DFT results

According to r2SCAN meta-GGA, hydrogen interstitial defect in amorphous In-Ga-Zn oxide of metal composition In:Ga:Zn = 1:4:1 (charge -1, as a hydroxyl whose O is bonded to Ga at 1.97 Å, Ga at 2.08 Å, Ga at 2.11 Å, with the next O 1.65 Å from H) (remark: a learned potential made the glass; this method's wavenumbers just missed their lab check) has a harmonic O-H stretch wavenumber of 3162 cm-1, a O-H bond length of 0.990 Å and a Bader charge of H of 0.62 e.
At the r2SCAN meta-GGA level, H at an interstitial site in low-density amorphous InGaZnO$_{4}$, ρ = 5.53 g cm⁻³ (charge +1, as a hydroxyl whose O is bonded to Ga at 1.92 Å, Zn at 2.09 Å, Zn at 2.13 Å, with the next O 2.02 Å from H) (remark: a learned potential made the glass; this method's wavenumbers just missed their lab check) shows a harmonic O-H stretch wavenumber of 3459 cm-1, a O-H bond length of 0.979 Å and a Bader charge of H of 0.58 e.
According to r2SCAN meta-GGA, hydrogen interstitial defect in amorphous In-Ga-Zn oxide of metal composition In:Ga:Zn = 2:2:1 (charge +1, as a hydroxyl whose O is bonded to Ga at 1.89 Å, In at 2.17 Å, with the next O 1.72 Å from H) (remark: a learned potential made the glass; this method's wavenumbers just missed their lab check) has a harmonic O-H stretch wavenumber of 3145 cm-1, a O-H bond length of 0.994 Å and a Bader charge of H of 0.62 e.
According to r2SCAN meta-GGA, interstitial H in amorphous In-Sn-Zn oxide (In:Sn:Zn = 3:1:2) (charge +1, as a hydroxyl whose O is bonded to In at 2.12 Å, In at 2.21 Å, with the next O 1.64 Å from H) (remark: a learned potential made the glass; this method's wavenumbers just missed their lab check) has a harmonic O-H stretch wavenumber of 3096 cm-1, a O-H bond length of 0.995 Å and a Bader charge of H of 0.61 e.
At the r2SCAN meta-GGA level, H_i defect in amorphous Ga-Zn oxide, cation ratio Ga:Zn = 2:1 (charge +1, as a hydroxyl whose O is bonded to Ga at 1.92 Å, Zn at 2.01 Å, Zn at 2.18 Å, with the next O 1.81 Å from H) (remark: a learned potential made the glass; this method's wavenumbers just missed their lab check) shows a harmonic O-H stretch wavenumber of 3353 cm-1, a O-H bond length of 0.985 Å and a Bader charge of H of 0.63 e.